DFT results

perovskite SrTiO3/SrZrO3 (001) superlattice, 1:3 cation layers per repeat, no external stress
functional: HSE06 on r2SCAN+rVV10 geometries
remark: not checked against measurements
ΔEf w.r.t. 0.25 SrTiO3 + 0.75 SrZrO3 (both perovskite): 46.3 meV per formula unit